First-principles data

At the transition-state theory on optB88-vdW//r²SCAN+rVV10 level, the reaction O-H* + WCl5 → O-WCl4* + HCl at a full inhibitor layer of acetylacetone (enol) (bound by Hacac + OH* → C5H7O2* + H2O; 3.6 per nm²) on amorphous Al2O3 with 7.2 OH/nm² (1.11 nm² supercell, gas pressure 10 Pa) (remark: not checked against measurements; a surface atom is drawn up, over an unknown barrier; an unconfirmed saddle; one patch of a glass that a learned potential made; the slab has a lower form; with estimated vibrations) shows a lg(r_net / s⁻¹) per site, competing pathways excluded, T = 250 °C of -7.6, a lg(r_net / s⁻¹) per site, competing pathways excluded, T = 400 °C of -6.1 and a lg(r_net / s⁻¹) per site, competing pathways excluded, T = 550 °C of -5.1. At the transition-state theory on optB88-vdW//r²SCAN+rVV10 level, the reaction HfCl4 → HfCl3* + Cl* at a full inhibitor layer of 3-hexyne (bound by hexyne → C6H9* + ½ H2; 3.2 per nm²), less one molecule per cell, on bare Ru(0001) (1.57 nm² cell, gas at 10 Pa) (remark: not checked against measurements; from a constrained structure, not a true saddle; the product can fall back, so it assumes a further step that takes 1 s; the top may be a constrained point on the way into the layer; with estimated vibrations) shows a lg(r_net / s⁻¹) per site, competing pathways excluded, T = 150 °C of -2.4, a lg(r_net / s⁻¹) per site, competing pathways excluded, T = 250 °C of -4.5 and a lg(r_net / s⁻¹) per site, competing pathways excluded, T = 350 °C of -5.8. At the transition-state theory on optB88-vdW//r²SCAN+rVV10 level, the reaction N-H* + MoCp2H2 → N-MoH2(C5H5)* + CpH (MoCp2H2 = bis(cyclopentadienyl)dihydridomolybdenum) at a full inhibitor layer of acetylacetone (enol) (bound by Hacac + NH2* → C5H7O2* + NH3; 3.4 per nm²), less one molecule per cell, on non-crystalline Si3N4 with 4.3 surface NH2 and 4.3 surface NH per square nanometer (1.16 nm² supercell, gas pressure 10 Pa) (remark: not checked against measurements; a spectator ligand has slipped on or left its metal; its edge-sharing tetrahedra may be unusually reactive; one patch of a glass that a learned potential made; the slab has a lower form; with estimated vibrations) shows a lg(r_net / s⁻¹) per site, competing pathways excluded, T = 150 °C of -27.6, a lg(r_net / s⁻¹) per site, competing pathways excluded, T = 250 °C of -22.6 and a lg(r_net / s⁻¹) per site, competing pathways excluded, T = 350 °C of -19.2. According to transition-state theory on ωB97M-V//r²SCAN+rVV10, the reaction O-H* + HfCl4 → O-HfCl3* + HCl on amorphous Ta2O5 with 4.7 OH per nm² (1.27 nm² cell, gas at 10 Pa) (remark: r2SCAN+rVV10 missed its lab check on sticking probabilities; a lower path may exist; one patch of a glass that a learned potential made; other bonds change too; the slab has a lower form; with estimated vibrations) has a lg(r_net / s⁻¹) per site, competing pathways excluded, T = 150 °C of 3.2, a lg(r_net / s⁻¹) per site, competing pathways excluded, T = 250 °C of 4.1, a lg(r_net / s⁻¹) per site, competing pathways excluded, T = 350 °C of 4.1 and a lg(r_net / s⁻¹) per site, competing pathways excluded, T = 450 °C of 4.0. According to transition-state theory on r²SCAN+rVV10, the reaction [C4H9O3P]H* + MoCl5 → [C4H9O3P]MoCl4* + HCl at a full inhibitor layer of butylphosphonic acid (bound by BuPO3H2 → PC4H10O3* + ½ H2; 5.6 per nm²), less one molecule per cell, on bare TiN(100) (1.78 nm² cell, gas at 10 Pa) (remark: not checked against measurements; an unconfirmed saddle; each molecule is taken to wait as the bound ion; other bonds change too; the adsorbed precursor is ionized, so this holds only at about one per cell; the separated products may be too high; with estimated vibrations) has a lg(r_net / s⁻¹) per site, competing pathways excluded, T = 250 °C of 1.2, a lg(r_net / s⁻¹) per site, competing pathways excluded, T = 400 °C of 2.4 and a lg(r_net / s⁻¹) per site, competing pathways excluded, T = 550 °C of 1.6. At the transition-state theory on HSE06-D3(BJ)//r²SCAN+rVV10 level, the reaction O-H* + Mo(cht)(CO)3 → O-Mo(CO)3(cht·H)* (Mo(cht)(CO)3 = tricarbonyl(cycloheptatriene)molybdenum) at a full inhibitor layer of butylphosphonic acid (bound by BuPO3H2 + OH* → PC4H10O3* + H2O; 3.4 per nm²), less one molecule per cell, on amorphous SiO2 with 4.1 OH/nm² (1.45 nm² supercell, gas pressure 10 Pa) (remark: not checked against measurements; one patch of a glass that a learned potential made; the product can fall back, so it assumes a further step that takes 1 s; the slab has a lower form; with estimated vibrations) shows a lg(r_net / s⁻¹) per site, competing pathways excluded, T = 150 °C of -22.7, a lg(r_net / s⁻¹) per site, competing pathways excluded, T = 250 °C of -21.1 and a lg(r_net / s⁻¹) per site, competing pathways excluded, T = 350 °C of -20.0. At the transition-state theory on optB88-vdW//r²SCAN+rVV10 level, the reaction OH* + toluidine → C7H8N* + H2O (toluidine = p-toluidine) on amorphous HfO2 with 6.7 OH per nm² (1.19 nm² cell, gas at 10 Pa) (remark: r2SCAN+rVV10 missed its lab check on sticking probabilities; one patch of a glass that a learned potential made; with estimated vibrations) shows a lg(r_net / s⁻¹) per site, competing pathways excluded, T = 150 °C of -6.4, a lg(r_net / s⁻¹) per site, competing pathways excluded, T = 250 °C of -2.6, a lg(r_net / s⁻¹) per site, competing pathways excluded, T = 350 °C of -1.8 and a lg(r_net / s⁻¹) per site, competing pathways excluded, T = 450 °C of -1.3. At the transition-state theory on r²SCAN+rVV10 level, the reaction HfI4 → HfI3* + I* at a full inhibitor layer of trimethoxy(propyl)silane (bound by Si(nPr)(OMe)3 → SiC5H13O2* + CH2O* + ½ H2; 2.0 per nm²) on bare tungsten(110) (1.48 nm² supercell, gas pressure 10 Pa) (remark: not checked against measurements; from a constrained structure, not a true saddle; the inhibitors move aside, over an unknown barrier; the product can fall back, so it assumes a further step that takes 1 s; with estimated vibrations) shows a lg(r_net / s⁻¹) per site, competing pathways excluded, T = 150 °C of -0.2, a lg(r_net / s⁻¹) per site, competing pathways excluded, T = 250 °C of -2.9 and a lg(r_net / s⁻¹) per site, competing pathways excluded, T = 350 °C of -4.7. At the transition-state theory on rev-vdW-DF2//r²SCAN+rVV10 level, the reaction Si-H* + SiH3Cl → Si-SiH2Cl* + H2 on (110) face of silicon in which every outermost atom carries one hydrogen atom (1.25 nm² supercell, gas pressure 10 Pa) (remark: this method missed its lab check on sticking probabilities; with estimated vibrations) shows a lg(r_net / s⁻¹) per site, competing pathways excluded, T = 150 °C of -21.6, a lg(r_net / s⁻¹) per site, competing pathways excluded, T = 250 °C of -17.2, a lg(r_net / s⁻¹) per site, competing pathways excluded, T = 350 °C of -14.3 and a lg(r_net / s⁻¹) per site, competing pathways excluded, T = 450 °C of -12.1. According to transition-state theory on rev-vdW-DF2//r²SCAN+rVV10, the reaction [C5H7O2]* + MoCp2H2 → H* + [C5H7O2]MoH(C5H5)2* (MoCp2H2 = bis(cyclopentadienyl)dihydridomolybdenum) at a full inhibitor layer of acetylacetone (enol) (bound by Hacac → C5H7O2* + ½ H2; 3.3 per nm²) on bare molybdenum(110) (1.54 nm² supercell, gas pressure 10 Pa) (remark: not checked against measurements; from a constrained structure, not a true saddle; its electronic state is in doubt; the final products' energy is unknown; with estimated vibrations) has a lg(r_net / s⁻¹) per site, competing pathways excluded, T = 150 °C of -72.6, a lg(r_net / s⁻¹) per site, competing pathways excluded, T = 250 °C of -59.0 and a lg(r_net / s⁻¹) per site, competing pathways excluded, T = 350 °C of -49.7. According to transition-state theory on HSE06-D3(BJ)//r²SCAN+rVV10, the reaction C6H11* + H2O → C6H12O + H* at a full inhibitor layer of 3-hexyne (bound by hexyne + H* → C6H11*; 2.8 per nm²) on Cu2O(100) slab with 5.6 bridge-bonded OH per nm² (native Cu oxide model) (1.43 nm² supercell, gas pressure 10 Pa) (remark: r2SCAN+rVV10 missed its lab check on layers' densities and losses; a higher saddle may lie on the way; with estimated vibrations) has a lg(r_net / s⁻¹) per site, competing pathways excluded, T = 150 °C of -21.9, a lg(r_net / s⁻¹) per site, competing pathways excluded, T = 250 °C of -17.7, a lg(r_net / s⁻¹) per site, competing pathways excluded, T = 350 °C of -14.7 and a lg(r_net / s⁻¹) per site, competing pathways excluded, T = 450 °C of -12.6. At the transition-state theory on r²SCAN+rVV10 level, the reaction RuO4 → RuO3* + O* at a full inhibitor layer of pyrrole (bound by pyrrole → C4H4N* + ½ H2; 4.0 per nm²), less one molecule per cell, on bare Cu(111) (1.48 nm² cell, gas at 10 Pa) (remark: not checked against measurements; a structure isn't fully relaxed; the product can fall back, so it assumes a further step that takes 1 s; with estimated vibrations) shows a lg(r_net / s⁻¹) per site, competing pathways excluded, T = 150 °C of -7.6, a lg(r_net / s⁻¹) per site, competing pathways excluded, T = 250 °C of -6.0 and a lg(r_net / s⁻¹) per site, competing pathways excluded, T = 350 °C of -4.9.